Calculated properties

orthorhombic barium vanadium trisulfide(010) (17.1 Å film) was studied in HSEsol, where its magnetic moment equals 0.2 μB per atom.